Within GGA-PBE, a neutral N interstitial in rock-salt GaN in Fm-3m (32-atom cell) is found to have a largest shift of a host atom of 0.638 Å.

Neutral interstitial H (H_i) in lithium nitride (Li3N) in P6/mmm (under +1% of biaxial strain in the (0001) plane, 32-atom cell) was studied in GGA-PBE, where its largest shift of a host atom equals 0.625 Å.